Calculated properties

1. tetragonal ordered IrGa0.5Al0.5 (P4/mmm): LDA elastic stiffness c13 239.5 GPa, elastic stiffness c33 310.7 GPa, elastic stiffness c44 107.6 GPa, ν_H 0.380, polycrystalline longitudinal sound velocity 4.860 km/s, aggregate shear-wave velocity V_S 2.136 km/s
2. tetragonal RbMgBi (P4/nmm): PBEsol elastic stiffness c13 11.51 GPa, elastic stiffness c33 28.01 GPa, elastic stiffness c44 9.21 GPa, ν_H 0.237, polycrystalline longitudinal sound velocity 2.706 km/s, aggregate shear-wave velocity V_S 1.588 km/s
3. rhombohedral LaAgZn2 (R3m): PBEsol elastic stiffness c13 56.83 GPa, elastic stiffness c33 69.14 GPa, elastic stiffness c44 18.94 GPa, directionally averaged bare plasma frequency 4.300 eV, Drude ħω_p (ab-plane component) 4.910 eV, intraband plasma energy for polarisation parallel to the c axis 2.692 eV
4. rhombohedral AlSiSe (R-3m): rVV10 elastic stiffness c13 14.44 GPa, elastic stiffness c33 49.10 GPa, elastic stiffness c44 10.92 GPa, ν_H 0.263
5. hexagonal LaPdTe (P-6m2): PBEsol elastic stiffness c13 53.71 GPa, elastic stiffness c33 103.3 GPa, elastic stiffness c44 47.71 GPa, directionally averaged bare plasma frequency 3.434 eV, Drude ħω_p (ab-plane component) 2.905 eV, intraband plasma energy for polarisation parallel to the c axis 4.302 eV
6. BaPbW2O8 (I-4m2): N12 elastic stiffness c13 41.23 GPa, elastic stiffness c33 129.7 GPa, elastic stiffness c44 0.48 GPa, ν_H 0.433, polycrystalline longitudinal sound velocity 3.318 km/s, aggregate shear-wave velocity V_S 1.138 km/s
7. MnPd5 (P-62m): HISS (remark: not the ground state) elastic stiffness c13 105.5 GPa, elastic stiffness c33 184.0 GPa, elastic stiffness c44 40.55 GPa, maximum site-projected spin moment 4.581 μB, ν_H 0.364, polycrystalline longitudinal sound velocity 4.388 km/s
8. tetragonal SrHN (I4mm): PBEsol elastic stiffness c13 25.26 GPa, elastic stiffness c33 134.9 GPa, elastic stiffness c44 8.11 GPa, ν_H 0.323
9. trigonal NaInTe2 (P-3m1): PBEsol elastic stiffness c13 16.73 GPa, elastic stiffness c33 47.55 GPa, elastic stiffness c44 12.56 GPa, ν_H 0.297, polycrystalline longitudinal sound velocity 3.073 km/s, aggregate shear-wave velocity V_S 1.652 km/s
10. InGa2AlO6 (R-3): PBEsol elastic stiffness c13 79.91 GPa, elastic stiffness c33 264.6 GPa, elastic stiffness c44 66.20 GPa, ν_H 0.278, polycrystalline longitudinal sound velocity 7.106 km/s, aggregate shear-wave velocity V_S 3.941 km/s
11. tetragonal Y2TiNbGe2 (P-4m2): HSE06 elastic stiffness c13 55.11 GPa, elastic stiffness c33 172.7 GPa, elastic stiffness c44 67.33 GPa, maximum site-projected spin moment 0.157 μB, ν_H 0.246, polycrystalline longitudinal sound velocity 5.504 km/s
12. Y2PtTe (R-3m): PBEsol elastic stiffness c13 58.25 GPa, elastic stiffness c33 117.5 GPa, elastic stiffness c44 38.04 GPa, directionally averaged bare plasma frequency 3.159 eV, Drude ħω_p (ab-plane component) 2.921 eV, intraband plasma energy for polarisation parallel to the c axis 3.589 eV